DFT results

## C$_{4}$H$_{7}$N$_{3}$O$_{2}$ (P2$_{1}$/c)
r²SCAN+rVV10 results
electron density of states mass: 6.8 m_e
effective density of conduction states at 300 K: 4.5e+20 per cm³
distance to the next conduction band: 0.00 eV
hole mass: 4.9 m_e
hole density of states mass: 4.1 m_e
effective density of valence states at 300 K: 2.1e+20 per cm³

## LiLaSb2 (P4/nmm)
r²SCAN+rVV10 results
interband ε2 (0.5 eV): 15
interband ε2 (0.75 eV): 14
interband ε2 (1 eV): 7.4
interband ε2 (1.25 eV): 6.7
interband ε2 (1.5 eV): 6.4
interband ε2 (2 eV): 9.5